First-principles data

We ran r2SCAN on a molybdenum-for-silver substitution (Mo_{Ag}) in chalcopyrite silver indium telluride (25% Mo) (remark: doubtful: the run may have ended in a false, metastable or unconverged electronic or spin state) and found that its total spin moment per cell is 0.981 μB and its largest single-site spin moment (m_max) is 0.705 μB.

We ran r2SCAN+rVV10 on a scandium-for-chromium substitution (Sc_{Cr}) in hexagonal chromium disilicide (1 in 9) and found that its total spin moment per cell is 1.031 μB and its largest single-site spin moment (m_max) is 0.281 μB.

When a tellurium-for-iodine substitution (Te_{I}) (site 1 of 4) in NaCa2TlI6 (space group No. 38) (1 in 18) is calculated with PBEsol, the total spin moment per cell is 1.001 μB and the largest single-site spin moment (m_max) is 0.365 μB.

We ran SCAN+rVV10 on Ta substituting for Ge in GeCu2O4 (space group Fddd) (1 in 4) (remark: not the ground state) and found that its total spin moment per cell is 7 μB and its largest single-site spin moment (m_max) is 0.620 μB.

When Sn substituting for In in Li2InGaS4 (space group I-4) (1 in 4) is calculated with r2SCAN, the total spin moment per cell is 1 μB and the largest single-site spin moment (m_max) is 0.195 μB.

When an antimony-for-sulfur substitution (Sb_{S}) in CsAuS (space group No. 63) (1 in 8) is calculated with r2SCAN+D3(BJ)-ATM, the total spin moment per cell is 1 μB and the largest single-site spin moment (m_max) is 0.294 μB.

When a neutral barium vacancy (V_{Ba}) in Ba3ZnO4 (space group No. 167) (32-atom cell) is calculated with optB88-vdW, the total spin moment per cell is 2 μB and the largest single-site spin moment (m_max) is 0.369 μB.

We ran HSE06 on a germanium-for-gallium substitution (Ge_{Ga}) in GaAl5As6 (space group No. 115) (1 in 4) (remark: doubtful) and found that its total spin moment per cell is 0.500 μB and its largest single-site spin moment (m_max) is 0.084 μB.